Calculated properties

With r2SCAN+SOC, we obtain for Ta4Nb3W3 in Amm2 (remark: doubtful: it includes the strain energy of another functional's geometry) a heat of formation of -0.04 eV/atom.
With r²SCAN, we obtain for C substituting for N (site 1 of 2) in HfNb4MoN6 in R3 (8.33% C) an electronic DOS in a window of about ±0.4 eV centered on the Fermi energy of 0.239 states/eV per atom.
With HSE06, we obtain for Ti₆In₂N (111) in Fm-3m (4.8-Å-thick slab) (remark: doubtful: it includes the strain energy of another functional's geometry) a surface energy γ of 1.88 J/m2.
Calculations on InSeO₃F (010) in P2₁/m (10.2-Å-thick slab) with r2SCAN+rVV10 yield a surface energy γ of 0.52 J/m2.
With r²SCAN, we obtain for ordered Ta₀.₂₅Nb₀.₇₅Se₂ in P-3m1 an electronic DOS in a window of about ±0.4 eV centered on the Fermi energy of 0.528 states/eV per atom.
Calculations on HfTi₂SnS₈ in P3m1 with rVV10 yield a unit-cell parameter a of 3.585 Å and a c of 23.42 Å.
With PET-OMat-S (machine-learned potential), we obtain for a neutral K-on-Rb antisite (site 2 of 2) in Rb4KI5 in Immm (30-atom cell, from the pure elements) an energy of formation of 0.04 eV.
With PBEsol, we obtain for Hf₃C in P6₃22 an electronic DOS in a window of about ±0.4 eV centered on the Fermi energy of 0.867 states/eV per atom, a GH of 67.79 GPa, an isotropic Young's modulus in the Voigt–Reuss–Hill (VRH) scheme of 176.7 GPa, a C11 of 246.6 GPa, a C12 of 105.2 GPa and a C13 of 96.79 GPa.